Computed values

r2SCAN on r2SCAN+rVV10 geometries predicts that a surface Ta atom (bonded to 3 N, and to Cl of the adsorbate; level with the adsorbate-free surface's top heavy atom; one of 6 alike) beside reacted MoCl5 (split into Cl2Mo (on Ta) and 3 × Cl (on Ta)) on bare θ-TaN(0001), ending in Ta (areal coverage of 1.12 per square nanometer) (remark: the surface is metastable, as it has a lower form; other products may be lower) has a Bader atomic charge q(Ta) in the electronic ground state of 1.04 e, a q_Bader(Ta) with the core hole (hole charge included) of 0.39 e and a range of initial-state Ta 4f7/2 core-level shifts among like atoms (max − min) of 0.25 eV. r²SCAN gives a Sc_Hf-Ta_Hf pair in monoclinic hafnium(IV) oxide (#14) (charge 0, atom: Ta with 7 O at 1.93 to 2.22 Å, part of the defect) a ground-state q_Bader(Ta) of 2.93 e. r2SCAN on r2SCAN+rVV10 geometries predicts that a surface Ta atom (bonded to 10 Ta, and to Cl of the adsorbate; 0.1 Å above the adsorbate-free surface's top heavy atom; one of 5 alike) beside reacted TaCl5 (split into Cl3Ta (on Ta) and 2 × Cl (on Ta)) on adsorbate-free Ta (110) facet (areal coverage of 0.81 per square nanometer) (remark: other products may be lower) has a Bader atomic charge q(Ta) in the electronic ground state of 0.09 e, a q_Bader(Ta) with the core hole (hole charge included) of -0.59 e and a range of initial-state Ta 4f7/2 core-level shifts among like atoms (max − min) of 0.13 eV.